As(OEt)3 adsorbed on bare Cu(111), intact molecule, surface coverage 0.67 nm^-2 by rev-vdW-DF2 (remark: at best metastable, as a reacted form is lower in r2SCAN+rVV10) => shortest bond from adsorbate As to surface Cu 2.39 Å